compound & symmetry & method & heat of formation [eV atom⁻¹] \\
\hline
Y$_8$Si$_5$C & I$\bar{4}$ & DFT-HSE06 & -0.71 \\
SrCaAg2Cu2Si4 & C222 & DFT-PBEsol & -0.36 \\